DFT results

the reaction Ru(acac)* → Ru(CH3C(O)CHC(CH2)O)* + H* on Ru(0001), acac: acetylacetonate
functional: r2SCAN+rVV10//rev-vdW-DF2
remark: the same calculation in rev-vdW-DF2 missed its lab check
E$_{a}$ from the adsorbed reactant: 0.08 eV